Computed values

Compound, Symmetry, System, Functional, Remark, Result, experimental value
monoclinic As1 Cl2 P1 Te2, Pm, -, HISS+SOC, -, calculated band-gap energy 1.64 eV, -
BeHgGeS4, I-4, -, SevenNet-0 (machine-learned potential), -, E_f -0.46 eV atom⁻¹, -
tetragonal Ag1 Ge3 Sr1, I4mm, -, DFT-PBEsol, -, calculated band-gap energy 0.00 eV, -
orthorhombic Cu2 In1, Cmcm, -, DFT-PBEsol, -, minimum optical phonon frequency ω_min at the Γ point (imaginary modes negative) 84.09 cm⁻¹, -
BaMg2In2, I4/mmm, -, PET-MAD-S 1.6 (machine-learned potential), -, E_f -0.43 eV atom⁻¹, -
AlSb, F-43m, -1% uniaxial strain along [111], revPBE0, -, calculated smallest valence-to-conduction band gap at the same k-point 2.876 eV, "unstrained AlSb (zincblende, F-43m): smallest direct gap = 2.3 eV (0 K, at zone centre)"
NiIn2, I4/mcm, -, DFT-PBEsol, -, atomic volume 18.1 Å^3/atom, -
half-Heusler LiCdSb, -, -, PET-MAD-S 1.6 (machine-learned potential), -, E_f -0.48 eV atom⁻¹, -
monoclinic Au2 Ga2 S3 Se1, C2, -, DFT (LDA), -, atomic volume 20.7 Å^3/atom, -
hexagonal C1 Nb1 Si1 Ti1, P63mc, -, DFT (r2SCAN), -, atomic volume 13.3 Å^3/atom, -
orthorhombic Ba3 Hf4 O12 Sr1, Amm2, "(001) in-plane biaxial strain of +3.6%, no out-of-plane cell relaxation", DFT-PBEsol, -, strain energy 38.73 meV/atom; mean biaxial stress (tension positive) 11.30 GPa, -
NaLiZnPbSe4, Pc, -, DFT (LDA), doubtful: it includes the strain energy of another functional's geometry, E_f -0.61 eV atom⁻¹, -